Relaxed structures from a DFT study of Te on S's site beside a vacancy of S across the layer in free-standing monolayer 2H-MoS2

They can include metastable forms and reference structures, such as a clean host or a free molecule. Learned potentials proposed many of the starting structures, and made any amorphous part.

A slab (Mo36S70Te, charge +2), relaxed in r2SCAN+rVV10:
107
Lattice="19.0338 0 0 -9.5169 16.4837 0 0 0 19" pbc="T T F"
S 7.923 4.57 7.639
S 11.111 4.57 7.639
S 6.334 7.323 7.639
S 9.517 7.326 7.63
S 12.7 7.323 7.639
S 7.928 10.084 7.639
S 11.106 10.083 7.639
S 6.319 1.822 7.674
S 9.517 1.822 7.652
S 12.714 1.822 7.673
S 4.734 4.564 7.675
S 14.299 4.564 7.675
S -3.152 7.308 7.674
S 0 7.274 7.708
S 3.151 7.308 7.674
S -4.751 10.077 7.652
S -1.58 10.063 7.671
S 1.58 10.063 7.671
S 4.751 10.077 7.652
S -6.349 12.847 7.674
S -3.178 12.83 7.671
S 0 12.82 7.67
S 3.178 12.83 7.671
S 6.349 12.846 7.674
S 9.517 12.848 7.675
S -4.803 15.593 7.707
S -1.598 15.567 7.671
S 1.597 15.567 7.67
S 4.803 15.593 7.707
S 3.068 1.829 7.769
S 15.966 1.829 7.768
S -1.532 4.488 7.769
S 1.532 4.488 7.769
S -7.981 15.659 7.769
S 7.982 15.659 7.769
Mo 6.337 0.001 9.234
Mo 9.517 -0.001 9.215
Mo 12.697 0.001 9.233
Mo 4.753 2.746 9.241
Mo 7.929 2.747 9.202
Mo 11.104 2.747 9.202
Mo 14.281 2.746 9.24
Mo -3.169 5.489 9.24
Mo 3.169 5.489 9.241
Mo 6.342 5.493 9.197
Mo 9.517 5.493 9.183
Mo 12.691 5.493 9.197
Mo -4.758 8.24 9.202
Mo -1.584 8.233 9.234
Mo 1.584 8.233 9.234
Mo 4.758 8.24 9.202
Mo 7.93 8.242 9.183
Mo 11.104 8.242 9.183
Mo -6.346 10.989 9.202
Mo -3.172 10.988 9.216
Mo 0 10.987 9.224
Mo 3.172 10.989 9.215
Mo 6.346 10.989 9.202
Mo 9.517 10.991 9.197
Mo -7.933 13.741 9.241
Mo -4.764 13.741 9.234
Mo -1.588 13.737 9.224
Mo 1.587 13.737 9.224
Mo 4.764 13.741 9.234
Mo 7.933 13.741 9.24
Mo 3.144 0.015 9.31
Mo 15.89 0.015 9.31
Mo 0 5.461 9.31
Mo 0 0.011 9.389
Mo -1.576 2.741 9.388
Mo 1.576 2.741 9.389
S 7.938 4.586 10.746
S 11.096 4.586 10.746
S 6.355 7.328 10.746
S 9.517 7.325 10.733
S 12.679 7.327 10.746
S 7.934 10.063 10.746
S 11.1 10.063 10.746
S 6.36 1.84 10.775
S 9.517 1.839 10.756
S 12.674 1.84 10.774
S 4.781 4.591 10.777
S 14.253 4.591 10.776
S -3.188 7.333 10.775
S 0 7.339 10.806
S 3.188 7.334 10.775
S -4.765 10.068 10.757
S -1.591 10.075 10.775
S 1.591 10.075 10.775
S 4.765 10.069 10.757
S -6.345 12.802 10.775
S -3.172 12.815 10.775
S 0 12.82 10.776
S 3.172 12.815 10.775
S 6.345 12.803 10.775
S 9.517 12.794 10.777
S -4.746 15.56 10.806
S -1.582 15.57 10.775
S 1.582 15.57 10.775
S 4.746 15.56 10.806
S 3.217 1.857 10.871
S 15.817 1.857 10.871
S -1.632 4.603 10.871
S 1.631 4.603 10.871
S -7.931 15.515 10.872
S 7.931 15.515 10.871
Te 0 1.831 11.37

A slab (Mo36S70Te, charge +2, net moment 2 μB), relaxed in r2SCAN+rVV10:
107
Lattice="19.0338 0 0 -9.5169 16.4837 0 0 0 19" pbc="T T F"
S 9.515 7.324 7.648
S 6.325 1.824 7.683
S 9.516 1.826 7.664
S 12.709 1.828 7.681
S 4.738 4.567 7.683
S 7.925 4.575 7.655
S 11.111 4.573 7.655
S 14.291 4.567 7.686
S -3.156 7.311 7.683
S -0.003 7.272 7.718
S 3.157 7.312 7.683
S 6.339 7.322 7.655
S 12.697 7.326 7.657
S -4.758 10.073 7.667
S -1.584 10.063 7.682
S 1.584 10.06 7.679
S 4.753 10.074 7.664
S 7.93 10.082 7.655
S 11.108 10.079 7.657
S -6.349 12.842 7.683
S -3.18 12.827 7.682
S -0.003 12.819 7.679
S 3.181 12.832 7.678
S 6.352 12.839 7.681
S 9.515 12.839 7.686
S -4.806 15.592 7.718
S -1.598 15.572 7.679
S 1.601 15.569 7.679
S 4.802 15.592 7.716
S 3.08 1.833 7.771
S 15.953 1.831 7.767
S -1.545 4.504 7.772
S 1.542 4.497 7.771
S -7.974 15.639 7.772
S 7.977 15.647 7.767
Mo 6.333 0 9.244
Mo 12.697 0.009 9.244
Mo 11.101 2.746 9.219
Mo 7.93 2.753 9.218
Mo 6.34 5.491 9.215
Mo 9.521 5.491 9.205
Mo 12.689 5.499 9.217
Mo -4.754 8.237 9.222
Mo -1.587 8.237 9.248
Mo 1.581 8.231 9.244
Mo 4.764 8.237 9.218
Mo 7.93 8.246 9.205
Mo 11.099 8.239 9.206
Mo -6.346 10.994 9.222
Mo -3.18 10.984 9.23
Mo 0.007 10.982 9.233
Mo 3.174 10.995 9.226
Mo 6.343 10.987 9.219
Mo 9.522 10.986 9.217
Mo -4.763 13.738 9.248
Mo -1.588 13.745 9.233
Mo 1.584 13.734 9.232
Mo 4.771 13.738 9.244
Mo 0.006 16.481 9.226
Mo 3.144 0.02 9.319
Mo 15.888 0.014 9.317
Mo 4.758 2.746 9.251
Mo 14.277 2.745 9.253
Mo 0.003 5.459 9.319
Mo 3.172 5.493 9.252
Mo 15.859 5.493 9.253
Mo 7.931 13.738 9.253
Mo 11.101 13.734 9.253
Mo 1.59 2.749 9.393
Mo 17.44 2.751 9.386
Mo 9.517 16.474 9.386
S 6.361 1.838 10.79
S 9.515 1.836 10.774
S 12.673 1.841 10.794
S 4.777 4.589 10.793
S 7.936 4.586 10.767
S 11.098 4.583 10.768
S 14.253 4.587 10.794
S -3.184 7.333 10.797
S -0.001 7.338 10.82
S 3.187 7.336 10.79
S 6.354 7.326 10.767
S 9.514 7.324 10.759
S 12.681 7.33 10.77
S -4.767 10.068 10.779
S -1.589 10.078 10.79
S 1.593 10.074 10.789
S 4.762 10.069 10.774
S 7.933 10.066 10.768
S 11.103 10.063 10.77
S -6.344 12.805 10.797
S -3.169 12.815 10.79
S -0.001 12.819 10.786
S 3.172 12.819 10.788
S 6.345 12.801 10.794
S 9.513 12.797 10.794
S -4.748 15.56 10.821
S -1.581 15.573 10.789
S 1.585 15.568 10.788
S 4.745 15.559 10.817
S 3.22 1.86 10.882
S 15.815 1.856 10.879
S -1.631 4.607 10.88
S 1.635 4.605 10.882
S -7.928 15.514 10.88
S 7.929 15.514 10.879
Te -0.004 1.828 11.352

A slab (Mo36S70Te, charge +1, net moment 1 μB), relaxed in r2SCAN+rVV10:
107
Lattice="19.0338 0 0 -9.5169 16.4837 0 0 0 19" pbc="T T F"
S 7.924 4.572 7.649
S 11.109 4.572 7.649
S 6.336 7.323 7.649
S 9.517 7.326 7.64
S 12.698 7.323 7.649
S 7.928 10.082 7.649
S 11.105 10.082 7.649
S 6.322 1.824 7.679
S 9.517 1.825 7.659
S 12.712 1.824 7.68
S 4.738 4.566 7.682
S 14.296 4.566 7.682
S -3.155 7.31 7.68
S 0 7.274 7.714
S 3.155 7.31 7.679
S -4.753 10.076 7.659
S -1.581 10.062 7.676
S 1.581 10.062 7.676
S 4.753 10.076 7.659
S -6.35 12.843 7.68
S -3.179 12.829 7.676
S 0 12.82 7.675
S 3.179 12.829 7.676
S 6.35 12.843 7.68
S 9.517 12.844 7.682
S -4.803 15.593 7.714
S -1.598 15.569 7.676
S 1.598 15.569 7.676
S 4.803 15.593 7.714
S 3.076 1.83 7.771
S 15.958 1.83 7.771
S -1.537 4.495 7.771
S 1.537 4.495 7.771
S -7.979 15.651 7.771
S 7.979 15.651 7.771
Mo 6.338 0.002 9.242
Mo 9.517 0 9.223
Mo 12.696 0.002 9.242
Mo 4.755 2.747 9.249
Mo 7.93 2.747 9.213
Mo 11.104 2.748 9.213
Mo 14.278 2.747 9.25
Mo -3.171 5.491 9.25
Mo 3.171 5.491 9.249
Mo 6.344 5.494 9.209
Mo 9.517 5.493 9.197
Mo 12.69 5.494 9.209
Mo -4.759 8.24 9.213
Mo -1.585 8.234 9.242
Mo 1.585 8.234 9.242
Mo 4.759 8.24 9.213
Mo 7.93 8.242 9.197
Mo 11.104 8.242 9.197
Mo -6.346 10.989 9.213
Mo -3.173 10.988 9.223
Mo 0 10.987 9.23
Mo 3.173 10.988 9.223
Mo 6.346 10.989 9.213
Mo 9.517 10.989 9.209
Mo -7.933 13.738 9.25
Mo -4.764 13.74 9.242
Mo -1.588 13.737 9.23
Mo 1.588 13.737 9.23
Mo 4.764 13.74 9.242
Mo 7.933 13.738 9.25
Mo 3.145 0.015 9.317
Mo 15.889 0.015 9.317
Mo 0 5.462 9.317
Mo 0 0.002 9.392
Mo -1.584 2.745 9.392
Mo 1.584 2.745 9.392
S 9.517 7.326 10.749
S 6.361 1.839 10.787
S 9.517 1.837 10.769
S 12.673 1.839 10.787
S 4.78 4.591 10.788
S 7.938 4.585 10.76
S 11.096 4.585 10.76
S 14.253 4.591 10.788
S -3.187 7.335 10.787
S 0 7.341 10.815
S 3.187 7.335 10.787
S 6.354 7.328 10.76
S 12.68 7.328 10.76
S -4.764 10.07 10.769
S -1.59 10.076 10.785
S 1.59 10.076 10.785
S 4.764 10.07 10.769
S 7.933 10.064 10.76
S 11.101 10.064 10.76
S -6.343 12.802 10.787
S -3.171 12.815 10.785
S 0 12.82 10.784
S 3.171 12.815 10.785
S 6.343 12.802 10.787
S 9.517 12.795 10.788
S -4.745 15.559 10.815
S -1.581 15.569 10.785
S 1.581 15.569 10.785
S 4.745 15.559 10.816
S 3.219 1.857 10.878
S 15.815 1.857 10.878
S -1.632 4.606 10.878
S 1.632 4.606 10.878
S -7.93 15.514 10.878
S 7.93 15.514 10.878
Te 0 1.831 11.36

A slab (Mo36S70Te, charge +1, net moment 3 μB), relaxed in r2SCAN+rVV10:
107
Lattice="19.0338 0 0 -9.5169 16.4837 0 0 0 19" pbc="T T F"
S 6.33 1.827 7.704
S 9.517 1.827 7.681
S 12.703 1.826 7.704
S 4.743 4.567 7.716
S 7.928 4.572 7.676
S 11.105 4.572 7.676
S 14.29 4.566 7.715
S -3.165 7.303 7.7
S 0 7.295 7.721
S 3.165 7.304 7.7
S 6.338 7.319 7.674
S 9.517 7.326 7.662
S 12.695 7.319 7.674
S -4.756 10.074 7.672
S -1.584 10.061 7.687
S 1.583 10.061 7.687
S 4.756 10.074 7.673
S 7.93 10.078 7.663
S 11.103 10.078 7.663
S -6.346 12.838 7.687
S -3.179 12.826 7.686
S 0 12.821 7.683
S 3.178 12.826 7.686
S 6.345 12.838 7.687
S 9.516 12.842 7.687
S -4.792 15.589 7.73
S -1.594 15.569 7.691
S 1.593 15.569 7.691
S 4.791 15.589 7.731
S 3.121 1.825 7.778
S 15.912 1.823 7.777
S -1.554 4.489 7.806
S 1.554 4.489 7.807
S -7.967 15.645 7.773
S 7.965 15.644 7.773
Mo 9.517 -0.001 9.243
Mo 7.934 2.746 9.241
Mo 11.099 2.746 9.241
Mo 6.353 5.492 9.241
Mo 9.517 5.498 9.225
Mo 12.681 5.491 9.241
Mo -4.761 8.247 9.235
Mo 4.761 8.247 9.235
Mo 7.931 8.243 9.22
Mo 11.102 8.243 9.219
Mo -3.173 10.986 9.235
Mo 0 10.99 9.239
Mo 3.173 10.986 9.235
Mo 6.347 10.989 9.227
Mo 9.517 10.991 9.222
Mo 12.686 10.989 9.227
Mo -1.588 13.733 9.242
Mo 1.588 13.733 9.242
Mo 3.158 0.008 9.331
Mo 15.875 0.007 9.332
Mo 4.771 2.744 9.285
Mo 14.262 2.743 9.284
Mo 0 5.51 9.325
Mo 3.174 5.495 9.286
Mo 15.859 5.494 9.285
Mo -1.592 8.235 9.256
Mo 1.592 8.235 9.256
Mo -7.93 13.737 9.254
Mo -4.761 13.736 9.253
Mo 4.76 13.736 9.254
Mo 7.93 13.737 9.254
Mo -3.168 16.481 9.263
Mo 3.167 16.481 9.263
Mo 17.335 2.733 9.449
Mo 9.516 16.471 9.382
Mo 1.699 2.736 9.451
S 6.377 1.829 10.817
S 9.517 1.832 10.798
S 12.656 1.83 10.817
S 4.786 4.596 10.824
S 7.944 4.583 10.792
S 11.09 4.583 10.791
S 14.247 4.596 10.824
S -3.193 7.347 10.814
S 3.193 7.347 10.814
S 6.355 7.334 10.785
S 9.517 7.332 10.777
S 12.679 7.334 10.785
S 0 7.365 10.834
S -4.766 10.077 10.787
S -1.589 10.08 10.797
S 1.589 10.08 10.797
S 4.765 10.078 10.788
S 7.935 10.07 10.778
S 11.099 10.07 10.778
S -6.345 12.803 10.799
S -3.17 12.811 10.798
S 0 12.818 10.797
S 3.17 12.811 10.799
S 6.345 12.803 10.8
S 9.517 12.801 10.797
S -4.736 15.548 10.833
S 4.735 15.548 10.834
S -1.576 15.559 10.805
S 1.575 15.559 10.805
S 3.277 1.821 10.932
S 15.758 1.822 10.931
S -1.616 4.642 10.9
S 1.615 4.644 10.902
S -7.932 15.509 10.882
S 7.931 15.509 10.883
Te 0 1.835 11.338

A slab (Mo36S70Te), relaxed in r2SCAN+rVV10:
107
Lattice="19.0338 0 0 -9.5169 16.4837 0 0 0 19" pbc="T T F"
S 9.517 1.826 7.64
S 7.922 4.571 7.63
S 11.112 4.571 7.63
S 6.334 7.321 7.63
S 9.517 7.325 7.62
S 12.7 7.321 7.63
S -4.754 10.075 7.64
S 4.754 10.075 7.64
S 7.929 10.084 7.63
S 11.105 10.084 7.63
S 6.313 1.826 7.662
S 12.721 1.826 7.662
S 4.732 4.563 7.664
S 14.302 4.563 7.664
S -3.152 7.3 7.662
S 0 7.268 7.702
S 3.152 7.3 7.662
S -1.582 10.059 7.658
S 1.582 10.059 7.658
S -3.182 12.83 7.658
S 0 12.82 7.654
S 3.183 12.83 7.658
S -6.356 12.85 7.662
S 6.357 12.85 7.662
S 9.517 12.851 7.664
S -4.808 15.596 7.702
S -1.6 15.571 7.658
S 1.6 15.571 7.658
S 4.808 15.596 7.703
S 3.061 1.829 7.762
S 15.974 1.829 7.762
S -1.528 4.482 7.762
S 1.529 4.482 7.762
S -7.985 15.665 7.762
S 7.985 15.665 7.762
Mo 6.337 0.003 9.225
Mo 9.517 0 9.203
Mo 12.697 0.003 9.225
Mo 4.749 2.749 9.24
Mo 7.927 2.746 9.195
Mo 11.107 2.746 9.195
Mo 14.285 2.749 9.24
Mo 3.17 5.484 9.24
Mo 6.343 5.493 9.193
Mo 9.517 5.493 9.178
Mo 12.691 5.493 9.193
Mo 15.864 5.484 9.24
Mo -4.756 8.238 9.195
Mo -1.585 8.233 9.225
Mo 1.586 8.233 9.225
Mo 4.756 8.238 9.195
Mo 7.93 8.242 9.178
Mo 11.104 8.242 9.178
Mo -6.345 10.992 9.195
Mo -3.173 10.988 9.203
Mo 0 10.986 9.21
Mo 3.173 10.988 9.203
Mo 6.346 10.992 9.195
Mo 9.517 10.991 9.193
Mo -4.765 13.741 9.225
Mo -1.588 13.737 9.21
Mo 1.589 13.737 9.21
Mo 4.766 13.741 9.225
Mo 7.938 13.742 9.24
Mo 11.096 13.743 9.24
Mo 3.146 0.015 9.309
Mo 15.888 0.015 9.309
Mo 0 5.463 9.309
Mo 0 0.026 9.395
Mo -1.563 2.733 9.394
Mo 1.563 2.733 9.395
S 7.938 4.583 10.741
S 11.097 4.583 10.741
S 6.353 7.329 10.741
S 9.517 7.325 10.73
S 12.682 7.328 10.741
S 7.932 10.064 10.741
S 11.102 10.064 10.741
S 6.36 1.838 10.773
S 9.517 1.837 10.75
S 12.674 1.838 10.773
S 4.78 4.591 10.775
S 14.254 4.59 10.775
S -3.186 7.335 10.773
S 0 7.346 10.804
S 3.187 7.335 10.773
S -4.763 10.07 10.75
S -1.59 10.077 10.766
S 1.59 10.077 10.766
S 4.764 10.07 10.75
S -6.343 12.803 10.773
S -3.17 12.814 10.766
S 0 12.82 10.763
S 3.17 12.814 10.766
S 6.344 12.803 10.773
S 9.517 12.795 10.775
S -4.74 15.557 10.804
S -1.58 15.568 10.766
S 1.58 15.568 10.766
S 4.74 15.557 10.804
S 3.216 1.855 10.868
S 15.818 1.855 10.868
S -1.629 4.603 10.868
S 1.629 4.603 10.868
S -7.93 15.517 10.868
S 7.93 15.517 10.868
Te 0 1.831 11.38

A slab (Mo36S70Te, net moment 2 μB), relaxed in r2SCAN+rVV10:
107
Lattice="19.0338 0 0 -9.5169 16.4837 0 0 0 19" pbc="T T F"
S 6.331 1.821 7.691
S 9.518 1.826 7.677
S 12.707 1.831 7.702
S 4.74 4.562 7.692
S 7.927 4.572 7.666
S 11.111 4.574 7.675
S 14.293 4.568 7.721
S -3.163 7.309 7.702
S -0.004 7.28 7.722
S 3.156 7.306 7.684
S 6.338 7.32 7.66
S 9.519 7.324 7.659
S 12.697 7.32 7.676
S -4.754 10.074 7.677
S -1.585 10.061 7.686
S 1.581 10.063 7.679
S 4.756 10.074 7.665
S 7.932 10.081 7.66
S 11.107 10.079 7.665
S -6.343 12.837 7.69
S -3.177 12.826 7.687
S -0.001 12.82 7.681
S 3.178 12.829 7.679
S 6.352 12.844 7.683
S 9.521 12.844 7.69
S -4.79 15.586 7.728
S -1.594 15.568 7.687
S 1.596 15.571 7.686
S 4.795 15.594 7.723
S 3.106 1.813 7.763
S 15.929 1.847 7.793
S -1.567 4.507 7.795
S 1.544 4.487 7.784
S -7.949 15.637 7.763
S 7.985 15.652 7.781
Mo 7.931 2.746 9.23
Mo 11.098 2.746 9.237
Mo 6.345 5.492 9.223
Mo 9.515 5.494 9.219
Mo 12.684 5.497 9.243
Mo -4.761 8.246 9.237
Mo 1.586 8.237 9.246
Mo 4.757 8.239 9.22
Mo 7.929 8.242 9.211
Mo 11.102 8.243 9.219
Mo -6.344 10.99 9.23
Mo -3.171 10.989 9.237
Mo 0.001 10.987 9.235
Mo 3.173 10.988 9.226
Mo 6.346 10.991 9.219
Mo 9.518 10.99 9.222
Mo -1.585 13.735 9.24
Mo 1.588 13.735 9.235
Mo 4.762 13.738 9.246
Mo 0 16.481 9.237
Mo 3.162 0.006 9.328
Mo 6.346 -0.001 9.256
Mo 12.689 0.001 9.256
Mo 15.875 0.012 9.322
Mo 4.764 2.74 9.261
Mo 14.261 2.743 9.289
Mo -3.177 5.506 9.289
Mo -0.003 5.475 9.321
Mo 3.171 5.488 9.258
Mo -1.587 8.24 9.256
Mo -7.924 13.736 9.258
Mo -4.758 13.735 9.255
Mo 7.935 13.741 9.255
Mo 1.635 2.716 9.398
Mo -9.472 16.465 9.391
Mo 17.367 2.787 9.457
S 6.366 1.835 10.804
S 9.512 1.832 10.789
S 12.654 1.829 10.816
S 4.777 4.588 10.799
S 7.933 4.583 10.778
S 11.088 4.584 10.787
S 14.247 4.594 10.826
S 0.006 7.348 10.823
S 3.185 7.335 10.794
S 6.349 7.329 10.771
S 9.512 7.329 10.77
S 12.677 7.335 10.787
S -3.188 7.355 10.815
S -4.763 10.077 10.789
S -1.585 10.081 10.797
S 1.592 10.077 10.789
S 4.763 10.071 10.774
S 7.93 10.068 10.771
S 11.099 10.069 10.777
S -6.34 12.802 10.803
S -3.165 12.814 10.799
S 0.004 12.817 10.791
S 3.171 12.812 10.789
S 6.344 12.805 10.793
S 9.517 12.801 10.797
S -4.733 15.552 10.832
S -1.577 15.563 10.799
S 1.579 15.561 10.798
S 4.741 15.55 10.824
S 3.242 1.847 10.897
S 15.768 1.822 10.92
S 1.626 4.609 10.878
S -1.623 4.661 10.918
S -7.916 15.504 10.892
S 7.928 15.519 10.875
Te -0.004 1.834 11.341

A slab (Mo36S70Te, charge +1, net moment 1 μB), relaxed in HSE06:
107
Lattice="18.902 0 0 -9.451 16.3696 0 0 0 19" pbc="T T F"
S 6.287 1.813 7.71
S 9.451 1.814 7.695
S 12.615 1.813 7.71
S 4.713 4.54 7.712
S 7.872 4.542 7.686
S 11.03 4.542 7.686
S 14.189 4.54 7.712
S 0 7.226 7.746
S -3.138 7.266 7.71
S 3.138 7.266 7.71
S 6.295 7.274 7.686
S 9.451 7.275 7.678
S 12.607 7.274 7.686
S -4.722 10.005 7.695
S -1.572 9.993 7.709
S 1.572 9.993 7.709
S 4.721 10.005 7.695
S 7.874 10.009 7.686
S 11.028 10.009 7.686
S -6.303 12.746 7.71
S -3.157 12.74 7.709
S 0 12.731 7.708
S 3.157 12.74 7.709
S 6.303 12.746 7.71
S 9.451 12.745 7.712
S -4.768 15.484 7.746
S -1.586 15.462 7.709
S 1.586 15.462 7.709
S 4.767 15.484 7.746
S 3.078 1.821 7.79
S 15.824 1.82 7.79
S -1.541 4.483 7.79
S 1.541 4.483 7.79
S -7.914 15.522 7.79
S 7.914 15.522 7.79
Mo 7.876 2.729 9.242
Mo 11.026 2.729 9.242
Mo 6.303 5.458 9.239
Mo 9.451 5.456 9.229
Mo 12.599 5.458 9.239
Mo 4.727 8.184 9.242
Mo 7.876 8.184 9.228
Mo 11.026 8.184 9.228
Mo 14.175 8.184 9.242
Mo 6.302 10.911 9.242
Mo 9.451 10.909 9.239
Mo 12.6 10.911 9.242
Mo 3.121 0.017 9.333
Mo 6.296 0.004 9.266
Mo 9.451 0.001 9.25
Mo 12.606 0.004 9.266
Mo 15.781 0.017 9.333
Mo 4.729 2.729 9.271
Mo 14.173 2.729 9.271
Mo 0 5.422 9.332
Mo -3.153 5.459 9.271
Mo 3.153 5.459 9.271
Mo -1.576 8.178 9.266
Mo 1.576 8.178 9.266
Mo -3.151 10.912 9.25
Mo 0 10.91 9.255
Mo 3.151 10.912 9.25
Mo -7.875 13.637 9.271
Mo -4.732 13.643 9.266
Mo -1.577 13.642 9.255
Mo 1.577 13.642 9.255
Mo 4.732 13.643 9.266
Mo 7.875 13.637 9.271
Mo 1.601 2.743 9.396
Mo 17.301 2.742 9.396
Mo 9.451 16.339 9.396
S 6.319 1.826 10.807
S 9.451 1.824 10.791
S 12.583 1.826 10.807
S 4.747 4.559 10.806
S 7.883 4.553 10.783
S 11.019 4.553 10.783
S 14.155 4.559 10.806
S -3.166 7.287 10.807
S 0 7.287 10.829
S 3.166 7.287 10.807
S 6.309 7.278 10.783
S 9.451 7.275 10.775
S 12.593 7.278 10.783
S -4.73 10 10.791
S -1.578 10.006 10.804
S 1.578 10.006 10.804
S 4.73 10 10.791
S 7.878 9.994 10.783
S 11.024 9.994 10.783
S -6.298 12.712 10.807
S -3.149 12.727 10.804
S 0 12.731 10.802
S 3.149 12.727 10.804
S 6.298 12.712 10.807
S 9.451 12.706 10.806
S -4.715 15.454 10.829
S -1.571 15.461 10.804
S 1.571 15.461 10.804
S 4.715 15.454 10.829
S 3.202 1.848 10.888
S 15.7 1.848 10.888
S -1.626 4.576 10.888
S 1.627 4.577 10.888
S -7.876 15.4 10.888
S 7.875 15.4 10.888
Te 0 1.818 11.322

A slab (Mo36S70Te), relaxed in HSE06:
107
Lattice="18.902 0 0 -9.451 16.3696 0 0 0 19" pbc="T T F"
S 7.867 4.539 7.643
S 11.035 4.54 7.643
S 6.29 7.271 7.643
S 9.451 7.275 7.632
S 12.612 7.271 7.643
S 7.874 10.015 7.643
S 11.028 10.015 7.643
S 6.269 1.813 7.675
S 9.451 1.813 7.654
S 12.633 1.813 7.675
S 4.699 4.532 7.677
S 14.203 4.532 7.676
S 0 7.218 7.717
S -3.13 7.25 7.675
S 3.13 7.251 7.675
S -4.721 10.006 7.654
S -1.571 9.989 7.671
S 1.571 9.989 7.672
S 4.721 10.006 7.654
S -3.161 12.742 7.672
S 0 12.732 7.669
S 3.161 12.742 7.672
S -6.312 12.761 7.675
S 6.312 12.761 7.676
S 9.451 12.762 7.677
S -4.776 15.489 7.717
S -1.589 15.464 7.672
S 1.59 15.464 7.672
S 4.776 15.489 7.717
S 3.041 1.817 7.775
S 15.862 1.816 7.773
S -1.518 4.454 7.773
S 1.518 4.454 7.776
S -7.929 15.556 7.775
S 7.928 15.555 7.775
Mo 6.293 0.004 9.232
Mo 9.451 0.001 9.209
Mo 12.609 0.004 9.231
Mo 4.717 2.731 9.245
Mo 7.872 2.727 9.2
Mo 11.03 2.727 9.2
Mo 14.186 2.731 9.245
Mo 3.148 5.448 9.245
Mo 15.754 5.447 9.245
Mo 6.299 5.455 9.198
Mo 9.451 5.456 9.182
Mo 12.603 5.455 9.197
Mo -4.723 8.182 9.199
Mo -1.575 8.176 9.231
Mo 1.575 8.176 9.231
Mo 4.723 8.182 9.2
Mo 7.875 8.185 9.182
Mo 11.027 8.185 9.182
Mo -6.302 10.916 9.2
Mo -3.151 10.912 9.209
Mo 0 10.91 9.215
Mo 3.151 10.912 9.209
Mo 6.302 10.916 9.2
Mo 9.451 10.915 9.197
Mo -4.733 13.646 9.231
Mo -1.578 13.642 9.215
Mo 1.577 13.642 9.216
Mo 4.733 13.645 9.231
Mo 7.882 13.647 9.245
Mo 11.019 13.647 9.245
Mo 3.123 0.016 9.315
Mo 15.778 0.016 9.315
Mo 0 5.426 9.314
Mo -0.001 0.024 9.399
Mo -1.554 2.716 9.399
Mo 1.555 2.716 9.4
S 9.451 1.825 10.747
S 7.883 4.552 10.738
S 11.02 4.552 10.737
S 6.309 7.278 10.738
S 9.451 7.275 10.727
S 12.593 7.278 10.737
S -4.731 10 10.747
S 4.731 10 10.748
S 7.877 9.995 10.738
S 11.025 9.995 10.738
S 6.317 1.826 10.771
S 12.586 1.827 10.77
S 4.747 4.559 10.772
S 14.155 4.56 10.772
S -3.165 7.285 10.77
S 0 7.296 10.802
S 3.165 7.285 10.771
S -1.579 10.008 10.764
S 1.579 10.008 10.764
S -6.299 12.714 10.77
S -3.148 12.726 10.764
S 0 12.732 10.761
S 3.148 12.726 10.764
S 6.299 12.714 10.771
S 9.451 12.706 10.771
S -4.708 15.449 10.802
S 4.707 15.449 10.802
S -1.569 15.461 10.764
S 1.569 15.461 10.764
S 3.194 1.845 10.866
S 15.709 1.846 10.865
S -1.62 4.572 10.866
S 1.619 4.572 10.865
S -7.878 15.408 10.865
S 7.877 15.409 10.865
Te 0.001 1.818 11.368

A slab (Mo36S70Te, charge +2), relaxed in HSE06:
107
Lattice="18.902 0 0 -9.451 16.3696 0 0 0 19" pbc="T T F"
S 6.288 1.808 7.708
S 9.451 1.81 7.69
S 12.614 1.808 7.708
S 4.711 4.538 7.709
S 7.872 4.54 7.677
S 11.03 4.54 7.677
S 14.191 4.538 7.709
S 0 7.232 7.739
S -3.135 7.269 7.708
S 3.135 7.269 7.708
S 6.293 7.274 7.677
S 9.451 7.275 7.67
S 12.609 7.274 7.677
S -4.718 10.007 7.69
S -1.569 9.997 7.707
S 1.569 9.997 7.707
S 4.718 10.007 7.69
S 7.872 10.01 7.677
S 11.03 10.01 7.677
S -6.298 12.748 7.708
S -3.153 12.739 7.707
S 0 12.731 7.708
S 3.153 12.739 7.708
S 6.298 12.748 7.708
S 9.451 12.748 7.709
S -4.763 15.481 7.74
S -1.583 15.458 7.708
S 1.583 15.458 7.708
S 4.763 15.481 7.74
S 3.069 1.817 7.793
S 15.833 1.817 7.793
S -1.534 4.476 7.793
S 1.533 4.476 7.793
S -7.916 15.531 7.793
S 7.916 15.531 7.793
Mo 9.451 -0.001 9.247
Mo 7.878 2.73 9.234
Mo 11.024 2.73 9.234
Mo 6.301 5.456 9.228
Mo 9.451 5.455 9.217
Mo 12.6 5.456 9.228
Mo 4.728 8.185 9.234
Mo 7.876 8.184 9.217
Mo 11.026 8.184 9.217
Mo 14.174 8.185 9.234
Mo -3.15 10.913 9.247
Mo 3.15 10.913 9.247
Mo 6.301 10.91 9.234
Mo 9.451 10.911 9.228
Mo 12.601 10.91 9.234
Mo 3.123 0.015 9.327
Mo 6.296 0.001 9.262
Mo 12.606 0.001 9.262
Mo 15.779 0.015 9.327
Mo 4.729 2.727 9.262
Mo 14.173 2.727 9.262
Mo 0 5.424 9.327
Mo -3.152 5.459 9.262
Mo 3.151 5.459 9.262
Mo -1.575 8.179 9.262
Mo 1.574 8.179 9.262
Mo 0 10.911 9.255
Mo -7.874 13.638 9.263
Mo -4.729 13.644 9.262
Mo -1.576 13.641 9.255
Mo 1.576 13.641 9.255
Mo 4.73 13.644 9.262
Mo 7.873 13.638 9.263
Mo 1.591 2.736 9.39
Mo 17.311 2.737 9.391
Mo 9.451 16.35 9.392
S 6.318 1.828 10.796
S 9.451 1.826 10.783
S 12.584 1.828 10.796
S 4.748 4.56 10.795
S 7.883 4.555 10.773
S 11.019 4.555 10.773
S 14.153 4.56 10.795
S -3.167 7.285 10.796
S 0 7.285 10.821
S 3.167 7.285 10.796
S 6.311 7.277 10.773
S 9.451 7.275 10.762
S 12.59 7.277 10.773
S -4.732 9.999 10.783
S -1.579 10.006 10.8
S 1.579 10.006 10.8
S 4.732 9.999 10.783
S 7.879 9.992 10.773
S 11.023 9.992 10.773
S -6.3 12.711 10.796
S -3.15 12.726 10.8
S 0 12.731 10.802
S 3.15 12.726 10.8
S 6.3 12.711 10.796
S 9.451 12.704 10.796
S -4.716 15.454 10.822
S -1.571 15.462 10.8
S 1.571 15.462 10.8
S 4.716 15.454 10.822
S 3.2 1.849 10.881
S 15.702 1.849 10.881
S -1.627 4.574 10.88
S 1.627 4.574 10.88
S -7.878 15.401 10.881
S 7.878 15.401 10.881
Te 0 1.818 11.33
